First-principles data

orthorhombic calcium phosphide (Ca5P3) (Cmcm), (130) surface plane
functional: r²SCAN+rVV10
surface energy: 0.6 J/m²

tetragonal Mn2Co4SbAs(113) surface (P4/mmm)
functional: r2SCAN
surface energy: 1.7 J/m²

FeAl2Si2 (C2/m), (001) surface
functional: r2SCAN
surface energy: 0.8 J/m²

orthorhombic potassium sodium molybdenum oxide (KNaMoO4) (Pnma), (001) surface plane
functional: r2SCAN
surface energy: 0.3 J/m²